Simulation summary

Crystal & Symmetry & System & Functional & Remark & Formation energy [eV per atom] \\
\hline
TaVGe (tantalum vanadium germanide) & P6̄2m & - & LDA & doubtful: it includes the strain energy of another functional's geometry & -0.36 \\
GaSb2Se & C2/m & started as C2/m & HSE06 & doubtful: it includes the strain energy of another functional's geometry & -0.25 \\
Cu2CoAlO4 & P-3m1 & - & LDA & doubtful: it includes the strain energy of another functional's geometry & -1.78 \\
NbSeS & Pm & - & LAK & doubtful: it includes the strain energy of another functional's geometry & -1.00 \\
Sr₄Pt₃P (strontium platinum phosphide) & Pmm2 & - & HSE06 & - & -0.94 \\
Ag₅S₂Cl & C2/m & - & r2SCAN & - & -0.23 \\
CuCo₂GaTe₄ (copper cobalt gallium telluride) & I4̄2m & - & rSCAN & not the ground state; doubtful: it includes the strain energy of another functional's geometry & 0.00 \\
AsSeF & P2₁ & - & r²SCAN+D3(BJ) & - & -1.00 \\
Pd₃Ni₃Ag₂AuIn₆ & R3 & - & HSE06 & - & -0.32 \\
BaTiPb2O6 & F-43m & - & LDA & doubtful: it includes the strain energy of another functional's geometry & -2.29 \\
Mo₅Pt₄Mn intermetallic & P4/mmm & - & LDA & doubtful: it includes the strain energy of another functional's geometry & -0.23 \\
SrPbO₂ (strontium lead oxide) & P3̄m1 & - & r2SCAN & - & -1.93 \\
BaCa₂Sn₄ intermetallic & Immm & - & r2SCAN & - & -0.68 \\
La6Bi3PSe2 & C2/m & - & r2SCAN & - & -1.70 \\
TiCo4Ir & F-43m & - & revTPSS & doubtful: it includes the strain energy of another functional's geometry & -0.23 \\
ordered Al₀.₅Ga₀.₅N & P3m1 & P3m1 order with 12% unlike pairs & PBEsol & - & -1.07 \\